DFT results

PBE+D3(BJ) gives Ga7PAs6 in R3m (ε_biax = -1.2% in the (0001) plane) a hole mass (harmonic mean over directions) of 0.085 m_e.
PW91 predicts that Te2PbO6 in P21/c has a hole mass (harmonic mean over directions) of 2.014 m_e.
r²SCAN gives delta-MgB2H8 (ε_biax = -0.5% in the (100) plane) a hole mass (harmonic mean over directions) of 1.979 m_e, an energy relative to the unstrained cell of 0.117 meV/atom and a mean in-plane stress, positive in tension of -0.216 GPa.
LDA predicts that CaFCl in P4/nmm (+0.75% biaxial strain in the (001) plane) (remark: doubtful) has a hole mass (harmonic mean over directions) of 1.332 m_e.